crystal & space group & functional & VRH shear modulus G [GPa] & isotropic Young's modulus in the Voigt–Reuss–Hill (VRH) scheme [GPa] & elastic tensor component C$_{11}$ [GPa] & elastic tensor component C$_{12}$ [GPa] & elastic tensor component C$_{13}$ [GPa] & elastic tensor component C$_{33}$ [GPa] \\
\hline
NbCoSi & P4/nmm & MACE-MPA-0 (machine-learned potential) & 103.7 & 264.8 & 308.6 & 143.0 & 150.0 & 277.9 \\